First-principles data

ZnBeSi2P4 (I-4), holes in the valence band by r²SCAN + SOC -> Seebeck coefficient at 600 K (doping 1e+18 per cm³) 657 μV/K, Seebeck coefficient at 600 K (doping 1e+19 per cm³) 459 μV/K, Seebeck coefficient at 600 K (doping 1e+20 per cm³) 266 μV/K, Seebeck coefficient at 600 K (doping 1e+21 per cm³) 102 μV/K
Ag2GeTe2Se (Cmc21), electrons by HSE06 + SOC -> Seebeck coefficient at 600 K (doping 1e+18 per cm³) -308 μV/K, Seebeck coefficient at 600 K (doping 1e+19 per cm³) -152 μV/K, Seebeck coefficient at 600 K (doping 1e+20 per cm³) -107 μV/K, Seebeck coefficient at 600 K (doping 1e+21 per cm³) -65 μV/K
larnite (dicalcium silicate), n-type carriers by HSE06 + SOC -> Seebeck coefficient at 600 K (doping 1e+18 per cm³) -487 μV/K, Seebeck coefficient at 600 K (doping 1e+19 per cm³) -292 μV/K, Seebeck coefficient at 600 K (doping 1e+20 per cm³) -120 μV/K
Al2Ag2SeS3 (C2), n-type carriers by HSE06 + SOC -> Seebeck coefficient at 600 K (doping 1e+18 per cm³) -392 μV/K, Seebeck coefficient at 600 K (doping 1e+19 per cm³) -203 μV/K, Seebeck coefficient at 600 K (doping 1e+20 per cm³) -66 μV/K
ZrCaTeO6 (P-31c), holes in the valence band by HSE06 + SOC (remark: The holes are so heavy that they may hop rather than move in bands, which the calculation assumes) -> Seebeck coefficient at 600 K (doping 1e+18 per cm³) 861 μV/K, Seebeck coefficient at 600 K (doping 1e+19 per cm³) 662 μV/K, Seebeck coefficient at 600 K (doping 1e+20 per cm³) 464 μV/K, Seebeck coefficient at 600 K (doping 1e+21 per cm³) 264 μV/K
NbSiAs (P4/nmm), holes in the valence band by HSE06 + SOC -> Seebeck coefficient at 600 K (doping 1e+18 per cm³) -10 μV/K, Seebeck coefficient at 600 K (doping 1e+19 per cm³) -9 μV/K, Seebeck coefficient at 600 K (doping 1e+20 per cm³) -5 μV/K, Seebeck coefficient at 600 K (doping 1e+21 per cm³) 15 μV/K
ZnMg2SeS2 (Cmc21), holes in the valence band by HSE06 + SOC -> Seebeck coefficient at 600 K (doping 1e+18 per cm³) 690 μV/K, Seebeck coefficient at 600 K (doping 1e+19 per cm³) 492 μV/K, Seebeck coefficient at 600 K (doping 1e+20 per cm³) 299 μV/K, Seebeck coefficient at 600 K (doping 1e+21 per cm³) 135 μV/K
Sr3SeS2 (Immm), n-type carriers by HSE06 + SOC -> Seebeck coefficient at 600 K (doping 1e+18 per cm³) -581 μV/K, Seebeck coefficient at 600 K (doping 1e+19 per cm³) -384 μV/K, Seebeck coefficient at 600 K (doping 1e+20 per cm³) -195 μV/K, Seebeck coefficient at 600 K (doping 1e+21 per cm³) -58 μV/K